[r²SCAN] FeAl (iron monoaluminide) (space group P4/mmm), (101) face: specific surface energy = 1.80 J/m^2
[r2SCAN, from the optical spectrum] CaBi3O7 (space group Pnma): intraband plasma frequency = 1.52 eV
[r²SCAN] Be5Si3 (space group Cmcm): spin polarization of the current (negative for minority spin) = 0.00 %, smallest principal plasma frequency = 2.50 eV, largest plasma energy ħω_p along any direction = 3.69 eV, ρ_0λ = 28.5 10⁻¹⁶ Ω m², best-axis ρλ product = 20.5 10⁻¹⁶ Ω m², resistivity–mean free path product along the least favorable axis = 49.6 10⁻¹⁶ Ω m²
[r²SCAN] Cs2TlSc(BO3)2 (space group P21): magnetic moment per atom = 0.00 Bohr magnetons per atom
[r²SCAN] LiCaSbSiO6 (space group P42/n), (121) face: specific surface energy = 1.31 J/m^2
[r2SCAN's bands fitted to HSE06's (with spin-orbit coupling)] Bi6UO12 (space group R-3), temperature: 900, bands: hse06, carriers: electrons, doping: 19: HSE06 band gap of the underlying bands, including spin–orbit coupling = 3.01 eV
[LDA] CaDy3Ni6P6O2 (space group P4mm): K_0 = 138 GPa
[r2SCAN+rVV10] Cs8HgTl4In6 (space group R3c): crystallographic density D_x = 5.39 g cm⁻³, energy above the lowest-energy combination of other phases = 35 meV/atom, cohesive energy of the solid = 1.95 eV atom⁻¹
[r²SCAN] Mg2SiTe4 (space group I-4): magnetic moment per atom = 0.00 Bohr magnetons per atom
[HSE06] HfB2O5 (space group P21/c): magnetic moment per atom = 0.00 Bohr magnetons per atom
[r²SCAN] GeSi4Se4S2 (space group I-4m2): magnetic moment per atom = 0.00 Bohr magnetons per atom
[r²SCAN] ScGaRh2O6 (space group R3): computed electronic band gap = 1.83 eV
[r²SCAN] LiMo3N4 (space group Pbcm): shear modulus = 201 GPa, modulus of elasticity = 486 GPa
[an optimally tuned hybrid with spin-orbit coupling] AlAsO4 (aluminum arsenate) (space group Cmmm): computed electronic band gap = 4.53 eV
[r²SCAN] CaNb2CN2 (space group P63/mmc): crystallographic density D_x = 6.09 g cm⁻³, energy above the lowest-energy combination of other phases = 135 meV/atom, cohesive energy of the solid = 6.38 eV atom⁻¹, D(E_F) = 0.18 per eV per atom
[MPB, on r2SCAN with the gap of HSE06] AgZnSiTe3 (space group P21/c): minimum waveguide pitch (two guides, λ = 1550 nm) = 1269 nm